First-principles data

With r2SCAN, we obtain for Ca3YIn4 [P4/mmm] a total magnetic moment per atom of 0.0 μB/atom. Calculations on SbAsTe₃ [R3m] with HSE06+D3 yield a total magnetic moment per atom of 0.0 μB/atom. Calculations on Ni₃InGa₂ [P6/mmm] with PBEsol yield a total magnetic moment per atom of 0.0 μB/atom. With r2SCAN, we obtain for FeNi₇ [Fm3̄m] a total magnetic moment per atom of 1.0 μB/atom. Calculations on BiTiNbO₆ [P1] with HSE06 yield a total magnetic moment per atom of 0.0 μB/atom. With r2SCAN+rVV10, we obtain for ScIn₂Cl₅ [Pnma] a total magnetic moment per atom of 0.0 μB/atom. Calculations on thortveitite-type Mg₂As₂O₇ with r2SCAN yield a total magnetic moment per atom of 0.0 μB/atom. Calculations on AgCd2AlSe2S2 [Cm] with r2SCAN+rVV10 yield a total magnetic moment per atom of 0.0 μB/atom. With r2SCAN, we obtain for Ca₄MgPb₃ [I4/mcm] a total magnetic moment per atom of 0.0 μB/atom. Calculations on ordered Ba₀.₅Sr₀.₅Y₂O₄ [Pmc2₁] with HSE06 yield a total magnetic moment per atom of 0.0 μB/atom. Calculations on MgP2O6 [C2/c] with r2SCAN yield a total magnetic moment per atom of 0.0 μB/atom. With r2SCAN+U, we obtain for AgCuF₄ [P2₁/c] a total magnetic moment per atom of 0.0 μB/atom. Calculations on CdPo [F-43m] with r2SCAN yield a total magnetic moment per atom of 0.0 μB/atom. With r2SCAN, we obtain for Cd₃SeS₂ [Imm2] a total magnetic moment per atom of 0.0 μB/atom. When FeSi (phase not stated) is measured, the saturation moment per atom is 0.1 μB (5 K, disordered alloy, per Fe atom, magnetisation measurements). With PBEsol, we obtain for ε-FeSi a total magnetic moment per atom of 0.0 μB/atom. Calculations on Cu₃In₂AlSe₆ [C2] with HSE06 yield a total magnetic moment per atom of 0.0 μB/atom.